DFT results

Task: estimate the r²SCAN result for tetragonal TiPt₉Zn₂ (P4/mmm).
Answer: worst-axis resistivity scaling figure of merit ρ0 × λ 13.5 ×10⁻¹⁶ Ω m²